Computed values

K2MgSnTe4 (potassium magnesium tin telluride) (I-42m, No. 121); SevenNet-l3i5 (machine-learned potential); enthalpy of formation -0.78 eV atom⁻¹
Al8Ge (aluminum germanide) (I4/mmm, No. 139), zinc substitutional on aluminum (next to 11 Al and 1 Ge), 1 in 24; PBEsol+D3(BJ); DOS near EF (about ±0.4 eV) 0.434 states/eV per atom
intermetallic La6Al7 (R-3m, No. 166), gadolinium substitutional on lanthanum (16-fold site), 1 in 12; PBEsol; lattice parameter along the a axis 5.774 Å; c lattice constant 32.48 Å; average bond length at the dopant site (16 nearest neighbors) 3.357 Å; lattice volume change on a per-atom basis -0.971 %
strontium metavanadate (C2/m, No. 12); GW (G0W0 from HSE06); theoretical Eg 4.54 eV
(110)-oriented B2PAs surface (I-42d, No. 122), 8.2 Å film; PET-OMat-S (machine-learned potential); surface energy σ 1.67 J m⁻²
AlB2 (P-3m1), Nb substituting for Al, 1 in 18; r2SCAN; DOS near EF (about ±0.4 eV) 0.107 states/eV per atom
Hf2Zr2N3 (hafnium zirconium nitride) (C2/m, No. 12); HSE12s+SOC; theoretical Eg 0.00 eV
B1 indium monoarsenide, ruthenium substitutional on indium, 1 in 16; PBEsol; DOS near EF (about ±0.4 eV) 0.516 states/eV per atom